| compound | space group | theory | result |
|---|---|---|---|
| ZnAl$_{4}$As$_{4}$Se | R3m | r2SCAN | rms atomic displacement of zinc per Cartesian direction at 298 K 0.111 Å; rms atomic displacement of aluminum per Cartesian direction at 298 K 0.091 Å; rms atomic displacement of arsenic per Cartesian direction at 298 K 0.085 Å; rms atomic displacement of selenium per Cartesian direction at 298 K 0.092 Å |
| MgZn$_{2}$O$_{3}$ | Imm2 | r2SCAN | rms atomic displacement of magnesium per Cartesian direction at 298 K 0.081 Å; rms atomic displacement of zinc per Cartesian direction at 298 K 0.084 Å; rms atomic displacement of oxygen per Cartesian direction at 298 K 0.082 Å |
| K$_{2}$NaCuF$_{6}$ | Fm-3m | r2SCAN | rms atomic displacement of potassium per Cartesian direction at 298 K 0.130 Å; rms atomic displacement of sodium per Cartesian direction at 298 K 0.095 Å; rms atomic displacement of copper per Cartesian direction at 298 K 0.079 Å; rms atomic displacement of fluorine per Cartesian direction at 298 K 0.149 Å |
| hexagonal La₃CuSnSe₇ | P6₃, No. 173 | r²SCAN+rVV10 | rms atomic displacement of lanthanum per Cartesian direction at 298 K 0.096 Å; rms atomic displacement of copper per Cartesian direction at 298 K 0.132 Å; rms atomic displacement of tin per Cartesian direction at 298 K 0.099 Å; rms atomic displacement of selenium per Cartesian direction at 298 K 0.099 Å |